Computed values

| crystal | space group | system | method | remark | isotropic HFCC of ²⁹Si [MHz] | ²⁹Si anisotropic hyperfine parameter b (with A∥ = a + 2b) [MHz] |
|---|---|---|---|---|---|---|
| 4H-carborundum | P63mc | (O_C + Sc_Si) complex, 4H polytype, charge 0, spin 1/2, on the hexagonal site of C and the quasi-cubic site of Si, about C1 symmetry, nucleus: Si with 4 C at 1.87 to 1.89 Å, 2.93 Å from the atom with the most spin | HSE | the isotropic part lacks core polarization | -34.1 | -2.94 |